Computed values

## interstitial O atom near the interface of Al2SiO5 with GaN(0001), 1.3 Å into the amorphous Al2SiO5 from interface 2, the N face, (000-1), of GaN against Al2SiO5, bonded to 2 Al + 1 Si at charge +2, bonded to 3 Al at charge -2
hybrid DFT (HSE06) results
remark: one site in one model; the glass itself may hold the carrier; the defect moves or rebonds away from this site; this method missed its lab check
Fermi level position above the GaN VBM where the stable charge state changes between +1 and 0: 0.17 eV
Ec − E(+1/0), GaN: 3.04 eV
defect level (+1/0) above EV of a-Al2SiO5: 1.10 eV
depth of the (+1/0) defect level below the conduction band edge of amorphous Al2SiO5: 4.62 eV